{"formula": "Nb2Mo2C3", "sg": "C2/m", "case": "Hf substituting for Nb, 1 in 8", "xc": "DFT-HSE06", "substitutional energy [eV]": -0.8}
{"formula": "MoV3Ta8", "sg": "I4mm", "xc": "optB88-vdW", "density of states within about 0.4 eV of the Fermi energy [states/eV per atom]": 1.376}
{"formula": "Ir2SrGe2", "sg": "I4/mmm", "case": "Ru_Ir, 1 in 10", "xc": "optB88-vdW", "remark": "doubtful: it includes the strain energy of another functional's geometry", "substitutional energy [eV]": 0.1}
{"formula": "(100) CoLuH3 surface", "sg": "Cmcm", "case": "7.1 Å film", "xc": "r2SCAN+rVV10", "EA [eV]": 3.1}
{"formula": "AlGa2As3", "sg": "P21", "case": "Ga_Al^{0}, 72-atom cell, from the pure elements", "xc": "DFT-PBEsol", "ΔEf [eV]": 0.2}
{"formula": "RbIrTe2", "sg": "R-3m", "case": "(11-20) surface, 4.1 Å film", "xc": "DFT-r2SCAN", "mean nearest-neighbour (NN) spacing [Å]": 2.895, "film thickness measured between the outermost atomic centers [Å]": 2.669, "shortest interatomic distance d_min [Å]": 2.584}
{"formula": "Ag8In3", "sg": "C2/m", "case": "(110) surface, 11.2 Å film", "xc": "DFT-PBEsol", "specific surface energy [J/m^2]": 1.0}
{"formula": "(100) VNb2HfC4 surface", "sg": "I4/mmm", "case": "4.4 Å film", "xc": "DFT-HSE06", "density of states within about 0.2 eV of the Fermi energy [states/eV per atom]": 0.302}
{"formula": "NiFe2Mn", "sg": "P3m1", "case": "V_Mn^{0}, 36-atom cell", "xc": "DFT-r2SCAN", "total spin magnetic moment of the cell [μ_B]": 88.21, "maximum spin magnetic moment on a single atom [μ_B]": 3.732}
{"formula": "tantalum metal", "sg": "P63/mmc", "case": "Zr_Ta (16-fold site), 1 in 36", "xc": "r2SCAN+SOC", "density of states within about 0.4 eV of the Fermi energy [states/eV per atom]": 0.813}
{"formula": "In7AgBa2", "sg": "P-4m2", "case": "V_In^{0} (site 4 of 5), 30-atom cell", "xc": "rev-vdW-DF2", "remark": "doubtful: a label or description may not fit the structure that was computed", "density of states within about 0.4 eV of the Fermi energy [states/eV per atom]": 0.437}
{"formula": "(11-20) Mg2B surface", "sg": "P-3m1", "case": "7.8 Å film", "xc": "DFT-PBEsol", "remark": "doubtful", "density of states within about 0.2 eV of the Fermi energy [states/eV per atom]": 0.361}
{"formula": "InCo2Y", "sg": "Pmma", "case": "Cd_In, 1 in 8", "xc": "DFT-PBEsol", "substitutional energy [eV]": 0.3}
{"formula": "Zr4MoHfN6", "sg": "Pm", "xc": "rMS-RPBEl", "remark": "doubtful: the cell and its end members may not have kept one structure", "ΔH_mix relative to HfZr2N3 (P21/m) and MoZr2N3 (P21/m) [meV/atom]": 1.659}
{"formula": "Au3Y", "sg": "Pmmn", "xc": "PET-OMat-S (machine-learned potential)", "G_VRH [GPa]": 27.86, "Hill Young's modulus EH [GPa]": 76.53, "Poisson's ratio νH in the Hill approximation": 0.373, "longitudinal sound speed in the polycrystalline material [km s⁻¹]": 3.141, "vt (polycrystal) [km s⁻¹]": 1.412, "θD from elastic constants [K]": 174.1}
{"formula": "CrCo4", "sg": "I4/m", "case": "(110) surface, 7.7 Å film", "xc": "DFT-PBEsol", "remark": "doubtful", "total magnetic moment per atom [μB per atom]": 0.9}
{"formula": "Ga4Pd2Sc3", "sg": "P-6", "xc": "TPSS", "density of states within about 0.4 eV of the Fermi energy [states/eV per atom]": 0.405}
{"formula": "In2AlSb3", "sg": "Cm", "case": "(010) surface, 5.8 Å film", "xc": "HSE12s+SOC", "computed bandgap energy [eV]": 0.0}
{"formula": "ThCs2Br5I", "sg": "I4mm", "case": "V_Br^{0} (3-fold site), 36-atom cell", "xc": "DFT-HSE06", "average outward displacement of the defect's nearest neighbors [Å]": -0.030, "maximum host-atom displacement Δr_max [Å]": 0.962}
{"formula": "(100) Zn8Pd surface", "sg": "I4/mmm", "case": "8.1 Å film", "xc": "DFT-PBEsol", "work function [eV]": 4.0}
{"formula": "(010) Pd3Sb2 surface", "sg": "Ibam", "case": "21.7 Å film", "xc": "DFT-r2SCAN", "density of states within about 0.2 eV of the Fermi energy [states/eV per atom]": 0.379}
{"formula": "In3S4", "sg": "Fd-3m", "xc": "DFT-r2SCAN", "E_form [eV atom⁻¹]": -0.7}
{"formula": "(100) Ag5Pd surface", "sg": "Cmmm", "case": "6.1 Å film", "xc": "DFT-HSE06", "computed bandgap energy [eV]": 0.0}
{"formula": "ordered Mg0.125Zn0.875O", "sg": "C2", "xc": "DFT (LDA)", "computed largest gap near EF [eV]": 0.935, "computed gap between the highest occupied and lowest unoccupied levels [eV]": 0.935}
{"formula": "(110) Bi2SnCd surface", "sg": "I-42d", "case": "4.7 Å film", "xc": "PET-OMAD-S (machine-learned potential)", "specific surface energy [J/m^2]": 0.3}
{"formula": "Pd8GdLa3Cd4", "sg": "R-3m", "xc": "DFT-PBEsol", "density of states within about 0.4 eV of the Fermi energy [states/eV per atom]": 0.532, "spin polarization near EF [%]": -8.77, "maximum spin magnetic moment on a single atom [μ_B]": 6.816}
{"formula": "Al3CuPd2", "sg": "P-3m1", "xc": "DFT-r2SCAN", "atomic volume [Å³ per atom]": 14}
{"formula": "CdCs3H5", "sg": "I4/mcm", "xc": "DFT (LDA)", "computed largest gap near EF [eV]": 2.363, "computed gap between the highest occupied and lowest unoccupied levels [eV]": 2.363}
{"formula": "(10-10) NaGeP surface", "sg": "P63mc", "case": "12.5 Å film", "xc": "SevenNet-l3i5 (machine-learned potential)", "specific surface energy [J/m^2]": 0.6}
{"formula": "(110) RuCr3 surface", "sg": "P4/mmm", "case": "8.0 Å film", "xc": "r2SCAN+rVV10", "remark": "doubtful: the run may have ended in a false, metastable or unconverged electronic or spin state", "work function [eV]": 4.5}
{"formula": "galena (PbS)", "sg": "Fm-3m", "case": "Rh substituting for Pb, 1 in 16", "xc": "DFT-PBEsol", "lattice constant a [Å]": 5.853, "avg. dopant–NN distance (6 neighbors) [Å]": 2.492, "change in average atomic volume [%]": -2.567}
{"formula": "Al4Au8Ca", "sg": "C2/m", "case": "In_Al, 1 in 8", "xc": "r2SCAN+D3(BJ)-ATM", "substitutional energy [eV]": 0.8}